formula; case; theory; remark; result
porous low-k organosilicate glass (SiCOH) with two methyl groups per three Si atoms (simulated as Si27C18O45H54); one NH3 molecule, single-cell bottleneck, center-to-nearest-atom distance 2.69 Å in the pristine glass, closest approach 2.36 Å between H and O, evaluated at the transition state; r2SCAN+rVV10; "the glass is a bond-switching model; the top is approximate, as no saddle converged"; "net charge of the molecule from Bader analysis 0.00 e; greatest distance between bonded atoms of the molecule 1.019 Å; max. atomic displ. (host atoms) 0.17 Å; deformation energy of the glass 0.01 eV"
amorphous multicomponent oxide with In, Ga and Zn cations in a mole ratio of 3:1:2; 24 Zn atoms, quenched structure 6, no defects; r2SCAN with semicore states; "such values missed their lab check; a learned potential made the glass"; "all-site mean magnitude of C_Q (eQV_zz/h) for ⁶⁷Zn 18.7 MHz; mean absolute ⁶⁷Zn C_Q of the 15 ZnO4 sites 21.2 MHz; mean absolute ⁶⁷Zn C_Q of the 7 ZnO5 sites 14.4 MHz"